RuTi (Pm-3m), Mo migration by the vacancy mechanism, on Ti's site, paired with a vacancy of Ti by PBEsol on r²SCAN geometries (remark: the same calculation in r2SCAN missed its lab check) => activation energy of diffusion at a fixed vacancy concentration 3.06 eV
a-InGaZnO (In:Ga:Zn = 2:1:2), Zn atom (with a share of the trapped electrons; neighbours O at 2.02, 2.07 and 2.08 Å; nearest metal Zn at 2.51 Å; 1.6 Å from the defect) at an O vacancy (charge 0; the missing O was bonded to 2 In and 2 Zn; nearest metals Zn at 1.6 Å, Zn at 1.7 Å, In at 1.9 Å, In at 2.6 Å and Ga at 3.4 Å) by r²SCAN ΔSCF (remark: not checked against measurements; a learned potential made the glass) => core-level Zn 2p binding-energy shift (relative to its element's mean in the defect-free film) 0.24 eV